Computed values

According to SevenNet-l3i5 (machine-learned potential), tetragonal MoNbTi3Ge3 (space group P4mm, no. 99) (remark: doubtful: it relaxed to a cell whose proportions differ from the given one's by over 8%) has a C44 of 48.25 GPa, a Poisson's ratio (Voigt–Reuss–Hill average) of 0.385, a longitudinal sound speed in the polycrystalline material of 4.487 km s⁻¹, an aggregate shear-wave velocity VS of 1.944 km s⁻¹ and an elastic-constant Debye temperature TD of 257.7 K. According to PBEsol, trigonal Cu2Mg2Ba3As4 (space group P-3m1, no. 164) has a C44 of 38.19 GPa, a Poisson's ratio (Voigt–Reuss–Hill average) of 0.226, a longitudinal sound speed in the polycrystalline material of 4.394 km s⁻¹, an aggregate shear-wave velocity VS of 2.616 km s⁻¹ and an elastic-constant Debye temperature TD of 294.5 K. According to PBEsol, cubic InZnScY (space group F-43m, no. 216) has a C44 of 58.64 GPa, a polarization-averaged intraband plasma energy of 3.042 eV, a product of resistivity and electron mean free path, averaged over directions of 18.70 10⁻¹⁶ Ω m², a Poisson's ratio (Voigt–Reuss–Hill average) of 0.289, a longitudinal sound speed in the polycrystalline material of 4.460 km s⁻¹ and an aggregate shear-wave velocity VS of 2.429 km s⁻¹. At the MACE-MPA-0 (machine-learned potential) level, Sn7STe6 (space group R-3m) shows a C44 of 32.54 GPa, a Poisson's ratio (Voigt–Reuss–Hill average) of 0.280, a longitudinal sound speed in the polycrystalline material of 3.301 km s⁻¹, an aggregate shear-wave velocity VS of 1.823 km s⁻¹ and an elastic-constant Debye temperature TD of 191.5 K.